Crystal; Space group; System; Method; Remark; Result; expt.
SnHfSi2O8; C2/m; -; DFT (PBEsol); -; long-wavelength refractive index (mean over directions) 2.049; -
Ac2O3; P-3m1; -; DFT (PBEsol); -; "lattice constant a 4.064 Å; lattice constant c 6.224 Å; density 9.362 g/cm³; mean distance to the nearest neighbour 2.516 Å; mean distance from Ac to its 7 nearest neighbours 2.603 Å"; a = 4.07, c = 6.29 Å (hexagonal La2O3 type, X-ray diffraction), density = 9.19 g/cm³ (hexagonal, 293 K)
CdI2-type VI2; -; +3% uniaxial strain parallel to [1-100]; HSE06+D3; without LO-TO splitting; highest zone-center phonon 208 cm⁻¹; -
Nb2Pt; I4/mcm; P = 3 GPa; r2SCAN meta-GGA; -; volume 17 Å³ per atom; -
antifluorite Ca2Si; -; +1.5% uniaxial strain parallel to [001]; DFT (PBEsol); -; volume 30 Å³ per atom; -
HfSi2GeSe8; Cmm2; -; r2SCAN meta-GGA; -; "density 5.628 g/cm³; mean distance to the nearest neighbour 2.464 Å; lattice constant a 8.514 Å; lattice constant b 8.612 Å; lattice constant c 7.557 Å"; -
NiCoO2; R-3m; -; DFT (PBEsol); -; volume 9 Å³ per atom; -
TaW2MoAs4; Pmm2; lattice parameters set to TaW2MoP4 values; DFT (PBEsol); -; density of states within about 0.2 eV of the Fermi level 0.445 states/eV per atom; -
Mn2PdGe; P4/mmm; -; PET-OMat-S (machine-learned potential); -; formation energy -0.1 eV per atom; -
AgZn5; P-62m; -; HSE06 hybrid DFT; -; bulk modulus 84 GPa; -
ordered TiZnIn0.5Ga0.5; P-6m2; -; HSE06 hybrid DFT; -; theoretical band gap 0.0 eV; -
CaSiP2; I-42d; -; DFT-LDA; doubtful: it includes the strain energy of another functional's geometry; formation energy -0.7 eV per atom; -
CaSe3; Pc; -; r2SCAN meta-GGA; -; electron effective mass 0.28 electron masses; -
MgAuGaSe3; Cm; -; rMS-RPBEl; doubtful: the gap is so narrow that the bands may be crossed or inverted; theoretical band gap 0.1 eV; -
Ba2CrSbO6; Fm-3m; -0.75% biaxial strain in the (111) plane; PBE0; -; lowest optical phonon at the zone centre (negative if imaginary) 131.7 cm⁻¹; -
Ba2Li3Al; Cm; -; DFT (PBEsol); -; "shear modulus (Hill average) 7.52 GPa; Young's modulus (Hill average) 19.35 GPa; Poisson's ratio (Hill average) 0.287; longitudinal speed of sound in a polycrystal 2.952 km/s; transverse speed of sound in a polycrystal 1.613 km/s; elastic Debye temperature 170.7 K"; -
V5RuSi2; P-4m2; -; r2SCAN meta-GGA; -; density of states within about 0.2 eV of the Fermi level 0.479 states/eV per atom; -
ordered Rb0.5Li0.5I; Cmcm; -; r2SCAN meta-GGA; -; formation energy -1.7 eV per atom; -
Ba2Cu2ZnO2Se2; I4/mmm; -; r2SCAN meta-GGA; -; lowest optical phonon at the zone centre (negative if imaginary) 28.44 cm⁻¹; -
ordered Ta0.25Nb0.75Mo; Pmmm; -0.8% uniaxial strain parallel to [010]; HSE06 hybrid DFT; -; "density of states within about 0.2 eV of the Fermi level 0.519 states/eV per atom; energy relative to the unstrained cell 0.284 meV/atom; uniaxial stress, positive in tension -0.916 GPa"; -
Bi2SiO5; Cmc21; +1.2% shear, axes [001] and [010]; r2SCAN meta-GGA; -; "lowest optical phonon at the zone centre (negative if imaginary) 55.84 cm⁻¹; mean electronic relative permittivity 4.550; long-wavelength refractive index (mean over directions) 2.133"; -
ordered Mg0.5Zn0.5S; Pmc21; -; PBE0; -; theoretical smallest direct gap 4.584 eV; -
W3Sn; Pm-3n; -; MS2; doubtful: it includes the strain energy of another functional's geometry; formation energy 0.3 eV per atom; -
ordered In0.4Al0.6P0.2As0.8; I-4m2; +3.6% shear, axes [001] and [100]; DFT (PBEsol); doubtful; static dielectric constant 13; -